Calculated properties

compound & functional & remark & barrier to pass through the sheet from its deepest site [eV] \\
\hline
Pt/GaSe monolayer with one upper-face Se monovacancy (one Pt atom, no substrate) & RPBE on r2SCAN+rVV10 geometries & not checked against measurements; the path crosses beside the opening & 3.43 \\
isolated Ta atom on defective free-standing ML 1T-TiS₂ (one V_S, upper S sublayer) & RPBE on r2SCAN+rVV10 geometries & not checked against measurements; the atom pulls one of the sheet's from its place; assumes that the spin changes freely & 1.74 \\
one Rh atom on free-standing monolayer 1H-MoTe2 with two Te vacancies, one in each face and as close as they can be & rev-vdW-DF2 on r2SCAN+rVV10 geometries & not checked against measurements; leaving the opening costs more & 0.53 \\
single Nb atom on freestanding pristine monolayer 1H-MoSe₂ & RPBE on r2SCAN+rVV10 geometries & not checked against measurements; assumes that the spin changes freely; a lower state that displaces an atom of the sheet isn't counted & 1.66 \\
Ni/GaS monolayer with one upper-face S monovacancy (one Ni atom, no substrate) & RPBE on r2SCAN+rVV10 geometries & not checked against measurements & 2.77 \\
one Sn atom on free-standing monolayer 1H-MoSe2 with one Mo vacancy & RPBE on r2SCAN+rVV10 geometries & not checked against measurements; leaving the opening costs more & 1.71 \\
single Mo atom on freestanding pristine monolayer 1H-WSe₂ & HSE06+rVV10 on r2SCAN+rVV10 geometries & not checked against measurements; assumes that the spin changes freely; a lower state that displaces an atom of the sheet isn't counted & 1.89 \\
one Rh atom on free-standing monolayer 1T-TiS2 with two S vacancies, one in each face and as close as they can be & RPBE on r2SCAN+rVV10 geometries & not checked against measurements; the empty opening is metastable; assumes that the spin changes freely & 0.70 \\
one Hf atom on free-standing graphene with a four-atom hole (one C and its three neighbours) whose 6 rim atoms each carry one H & RPBE on r2SCAN+rVV10 geometries & not checked against measurements; assumes that the spin changes freely; leaving the opening costs more; a lower state that displaces an atom of the sheet isn't counted & 0.40 \\
Co/GaSe monolayer with one upper-face Se monovacancy (one Co atom, no substrate) & HSE06+rVV10 on r2SCAN+rVV10 geometries & not checked against measurements; leaving the opening costs more & 2.55 \\
one W adatom on freestanding perfect 1H-WSe₂ monolayer with the in-plane lattice expanded by 4% biaxially & rev-vdW-DF2 on r2SCAN+rVV10 geometries & not checked against measurements; the top is a crossing of two electronic states; assumes that the spin changes freely & 3.89 \\
single Re atom on freestanding pristine monolayer 1H-WSe₂ & HSE06+rVV10 on r2SCAN+rVV10 geometries & not checked against measurements; a lower state that displaces an atom of the sheet isn't counted & 1.53 \\
Ru/InSe monolayer with one upper-face Se monovacancy (one Ru atom, no substrate) & RPBE on r2SCAN+rVV10 geometries & not checked against measurements; assumes that the spin changes freely; leaving the opening costs more & 3.95 \\
one W atom on free-standing monolayer 1T-PtSe2 with one Se vacancy in the upper face & HSE06+rVV10 on r2SCAN+rVV10 geometries & not checked against measurements; may not be converged; assumes that the spin changes freely; a lower state that displaces an atom of the sheet isn't counted & 3.34 \\
isolated Rh atom on defective free-standing ML 1T-SnS₂ (one V_S, upper S sublayer) & r2SCAN+rVV10 & not checked against measurements & 2.26 \\
Cr single atom on defective free-standing 1H-MoSe₂ monolayer with a seven-atom vacancy (1 Mo + its 6 Se neighbours) & r2SCAN+rVV10 & not checked against measurements; the empty opening is metastable; assumes that the spin changes freely; leaving the opening costs more; a lower state that displaces an atom of the sheet isn't counted & 0.38 \\
Ti single atom on pristine 1T-phase PtS₂ monolayer, free-standing & r2SCAN+rVV10 & not checked against measurements; may not be converged & 2.38 \\
Hf/GaS monolayer with one upper-face S monovacancy (one Hf atom, no substrate) & RPBE on r2SCAN+rVV10 geometries & not checked against measurements; assumes that the spin changes freely; leaving the opening costs more & 3.26 \\
Zn single atom on pristine 1T-phase PtSe₂ monolayer, free-standing & RPBE on r2SCAN+rVV10 geometries & not checked against measurements & 2.28 \\
individual Li atom on a free-standing 1H-MoS₂ membrane with a single-atom Mo vacancy & rev-vdW-DF2 on r2SCAN+rVV10 geometries & not checked against measurements; leaving the opening costs more & 0.66 \\
Ni single atom on freestanding 1H-MoS₂ (monolayer) with a 21.8° tilt grain boundary of 5-7 dislocation cores and S-S bonds & rev-vdW-DF2 on r2SCAN+rVV10 geometries & not checked against measurements; leaving the opening costs more & 1.27 \\
one Fe atom on free-standing pristine monolayer InSe & HSE06+rVV10 on r2SCAN+rVV10 geometries & not checked against measurements; may not be converged; assumes that the spin changes freely & 1.02 \\
one Pt atom on free-standing monolayer InSe with one Se vacancy in the upper face & RPBE on r2SCAN+rVV10 geometries & not checked against measurements & 3.08 \\
one Mo atom on free-standing monolayer 1H-MoSe2 with O in place of one Se of the upper face & rev-vdW-DF2 on r2SCAN+rVV10 geometries & not checked against measurements; assumes that the spin changes freely & 2.09 \\
single W atom on a pristine 2D GaSe sheet, one monolayer thick and freestanding & RPBE on r2SCAN+rVV10 geometries & not checked against measurements; the top is a crossing of two electronic states & 3.48 \\
Mg/GaSe monolayer with one upper-face Se monovacancy (one Mg atom, no substrate) & RPBE on r2SCAN+rVV10 geometries & not checked against measurements; leaving the opening costs more & 1.45 \\
one Ir atom on free-standing pristine monolayer 1H-MoS2, at 4% biaxial tension & RPBE on r2SCAN+rVV10 geometries & not checked against measurements & 1.31 \\
individual Pd atom on a free-standing 1H-MoTe₂ membrane with a single-atom Mo vacancy & RPBE on r2SCAN+rVV10 geometries & not checked against measurements; leaving the opening costs more & 2.31 \\
single Zn atom on freestanding graphene with a double vacancy & RPBE on r2SCAN+rVV10 geometries & not checked against measurements & 2.48 \\
single Pt atom on freestanding pristine monolayer 1H-MoTe₂ & rev-vdW-DF2 on r2SCAN+rVV10 geometries & not checked against measurements & 1.25 \\
one Ta atom on free-standing monolayer 1H-MoTe2 with one Mo vacancy & HSE06+rVV10 on r2SCAN+rVV10 geometries & not checked against measurements; leaving the opening costs more & 7.71 \\
Cr single atom on pristine 1T-phase PtSe₂ monolayer, free-standing & HSE06+rVV10 on r2SCAN+rVV10 geometries & not checked against measurements; may not be converged; assumes that the spin changes freely & 1.55 \\